First-principles data

* BiNO₅Sr (Cm, monoclinic): DFT-r2SCAN one-dimensional rms displacement of Sr atoms at 0 K 0.042 Å, one-dimensional rms displacement of Bi atoms at 0 K 0.032 Å, one-dimensional rms displacement of N atoms at 0 K 0.060 Å, one-dimensional rms displacement of O atoms at 0 K 0.074 Å
* NdPd3S4 (Pm-3n): DFT-r2SCAN one-dimensional rms displacement of Nd atoms at 0 K 0.038 Å, one-dimensional rms displacement of Pd atoms at 0 K 0.040 Å, one-dimensional rms displacement of S atoms at 0 K 0.048 Å
* BiTm (Fm3̄m, cubic): r2SCAN+rVV10 one-dimensional rms displacement of Tm atoms at 0 K 0.036 Å, one-dimensional rms displacement of Bi atoms at 0 K 0.032 Å
* BaGd₂NiO₅ (Immm, orthorhombic): r2SCAN+U one-dimensional rms displacement of Ba atoms at 0 K 0.039 Å, one-dimensional rms displacement of Gd atoms at 0 K 0.030 Å, one-dimensional rms displacement of Ni atoms at 0 K 0.041 Å, one-dimensional rms displacement of O atoms at 0 K 0.060 Å
* Ba2MgSi2O7 (C2/c): DFT-r2SCAN one-dimensional rms displacement of Ba atoms at 0 K 0.037 Å, one-dimensional rms displacement of Mg atoms at 0 K 0.050 Å, one-dimensional rms displacement of Si atoms at 0 K 0.042 Å, one-dimensional rms displacement of O atoms at 0 K 0.060 Å
* Mn3O4 (I41/amd): r2SCAN+U one-dimensional rms displacement of Mn atoms at 0 K 0.041 Å, one-dimensional rms displacement of O atoms at 0 K 0.055 Å
* BBiCo₂O₁₀P₂ (P2₁/m, monoclinic): r2SCAN+U one-dimensional rms displacement of Bi atoms at 0 K 0.031 Å, one-dimensional rms displacement of Co atoms at 0 K 0.041 Å, one-dimensional rms displacement of B atoms at 0 K 0.050 Å, one-dimensional rms displacement of P atoms at 0 K 0.038 Å, one-dimensional rms displacement of O atoms at 0 K 0.055 Å
* AcO₁₂Pu₃Tl₂ (R3̄m, rhombohedral): DFT-r2SCAN one-dimensional rms displacement of Tl atoms at 0 K 0.048 Å, one-dimensional rms displacement of Ac atoms at 0 K 0.034 Å, one-dimensional rms displacement of Pu atoms at 0 K 0.028 Å, one-dimensional rms displacement of O atoms at 0 K 0.065 Å